First-principles data

With PBEsol, we obtain for a neutral Mn-on-Ga antisite in MnPd3Ga2 [P4/mmm] (24-atom host supercell, chemical potentials taken from the elemental phases) a ΔEf of 0.82 eV.
Calculations on a neutral vacant S site (6-fold site) in a sheet of CaBi2S4 (28-atom host supercell, chemical potentials taken from the elemental phases) with SG4 yield a ΔEf of 2.83 eV.
With r2SCAN+rVV10+SOC, we obtain for a neutral Pb-on-Se antisite (next to 2 Cd, 1 Pb and 3 Sn) in PbCdSn2Se4 [P-1] (32-atom host supercell, chemical potentials taken from the elemental phases) (remark: doubtful: it includes the strain energy of another functional's geometry) a ΔEf of 2.06 eV.
With r2SCAN+rVV10, we obtain for a neutral N-on-C antisite (site 4 of 6) in Ti5Nb2C6N [P1] (28-atom host supercell, chemical potentials taken from the elemental phases) a ΔEf of -1.70 eV.
Calculations on a neutral vacant S site (site 1 of 5) in Cd4Zn4S5Te3 [P3m1] (48-atom host supercell, chemical potentials taken from the elemental phases) with HSE06 yield a ΔEf of 3.16 eV.
Calculations on a neutral Mn-on-Si antisite in Zr3MnAl3Si2 [P-62m] (27-atom cell, from the pure elements) with PET-OMat-S (machine-learned potential) yield a ΔEf of 1.89 eV.
With TM, we obtain for a neutral Fr vacancy (6-fold site) in Fr4ZnP2 [R-3m] (28-atom cell, from the pure elements) (remark: doubtful: it includes the strain energy of another functional's geometry) a ΔEf of 1.64 eV.
With r2SCAN, we obtain for a neutral vacant In site in Sc2InN3 [P2/m] (24-atom host supercell, chemical potentials taken from the elemental phases) a ΔEf of 5.30 eV.
With PET-OMat-S (machine-learned potential), we obtain for a neutral Pt-on-Co antisite in Co2PtTe4 [Fd-3m] (28-atom host supercell, chemical potentials taken from the elemental phases) a ΔEf of -0.44 eV.
Calculations on a neutral interstitial H atom in Ta3MoSi2 [Fmm2] (36-atom host supercell, chemical potentials taken from the elemental phases) with HSE06 (remark: doubtful: it includes the strain energy of another functional's geometry) yield a ΔEf of -0.29 eV.
Calculations on a neutral vacant Pd site in Sr3PdGa3 [P-1] (28-atom host supercell, chemical potentials taken from the elemental phases) with vdW-DF3-opt2 (remark: doubtful: it includes the strain energy of another functional's geometry) yield a ΔEf of 1.97 eV.
With r2SCAN, we obtain for a neutral Cu interstitial in KNaTiF6 [P312] (27-atom cell, from the pure elements) a ΔEf of 2.74 eV.
Calculations on a neutral vacant Rh site in Zr2RhNiCu2In2 [P-4m2] (32-atom host supercell, chemical potentials taken from the elemental phases) with HSE06 (remark: doubtful: it includes the strain energy of another functional's geometry) yield a ΔEf of 1.98 eV.
With BEEF-vdW, we obtain for a neutral B interstitial in Zr6N2O [Pnnm] (36-atom cell, from the pure elements) (remark: doubtful: it includes the strain energy of another functional's geometry) a ΔEf of -0.58 eV.
With SevenNet-l3i5 (machine-learned potential), we obtain for a neutral vacant Ti site (site 1 of 2) in Ti4InGeC2 [P-6m2] (32-atom host supercell, chemical potentials taken from the elemental phases) a ΔEf of 3.97 eV.
Calculations on a neutral vacant Mo site in MoMnGaC [P63mc] (32-atom host supercell, chemical potentials taken from the elemental phases) with MS-PBEl (remark: doubtful: it includes the strain energy of another functional's geometry) yield a ΔEf of 1.91 eV.